According to optB88-vdW//rev-vdW-DF2, Rh(cod)(Cp)* → Rh(cyclo[CCHCHCHCH])(cod)* + H* on Rh(211) (cod: 1,5-cyclooctadiene) (remark: the same calculation in rev-vdW-DF2 missed its lab check; an adsorbate's ring lies on the surface, and has nearly left its metal) has an activation barrier relative to the adsorbed reactant of 0.62 eV.